Simulation summary

Task: estimate the r²SCAN+rVV10 result for N/Si(100), coverage 10.2 N nm⁻², adsorbed on the clean p(2×2) buckled-dimer reconstruction (in-plane supercell area: 1.18 nm2) (remark: a rebuilt layer, which a real surface needn't reach; this method missed its lab check on level shifts).
Answer: shift of the vacuum level from the unmodified surface (against the potential deep in the slab) 0.11 eV

Task: estimate the RPBE//r²SCAN+rVV10 result for the 4H-SiC(000-1) surface with every top-layer C capped by one H, after 3.1 H per nm² are exchanged for I (in-plane supercell area: 0.98 nm2) (remark: on the hexagonally stacked one of this polytype's two terraces; r2SCAN+rVV10 missed its lab check on level shifts).
Answer: shift of the vacuum level from the unmodified surface (against the potential deep in the slab) 1.02 eV

Task: estimate the HSE06//r²SCAN+rVV10 result for Ge(100)-(2×1), with one H on each dimer atom, after adsorbing 0.8 O per nm² (1.28 nm² cell) (remark: r2SCAN+rVV10 missed its lab check on level shifts).
Answer: shift of the vacuum level from the unmodified surface (against the potential deep in the slab) 0.03 eV

Q: What does HSE06//r²SCAN+rVV10 give for the β-Si3N4(0001) surface bearing 6.0 NH2 and 6.0 NH per nm², with 5.3 HF per nm² adsorbed (in-plane supercell area: 1.50 nm2)?
A: The shift of the vacuum level from the unmodified surface (against the potential deep in the slab) is 0.50 eV.

Q: What does HSE06//r²SCAN+rVV10 give for a rearranged form of α-cristobalite SiO2(101) with NH2, after adsorbing 4.9 HF per nm² (1.63 nm² cell) (remark: the surface is metastable, as it has a lower form)?
A: The shift of the vacuum level from the unmodified surface (against the potential deep in the slab) is -0.01 eV.

Task: estimate the RPBE//r²SCAN+rVV10 result for initially bare rutile SnO2(110), after replacing 0.8 O per nm² by S (in-plane supercell area: 1.29 nm2) (remark: sensitive to the slab's thickness).
Answer: shift of the vacuum level from the unmodified surface (against the potential deep in the slab) 0.03 eV

Q: What does rev-vdW-DF2//r²SCAN+rVV10 give for hydroxylated m-ZrO2(001) (7.5 bridging OH/nm²) after adsorption of 0.9 HF/nm² (in-plane supercell area: 1.07 nm2)?
A: The shift of the vacuum level from the unmodified surface (against the potential deep in the slab) is 0.05 eV.